DFT results

Formula  Method  Remark  γGB [J m-2]
(101̄6)[12̄10] symmetric tilt grain boundary in hcp Zr  RPBE  the same calculation in r2SCAN missed its lab check  0.669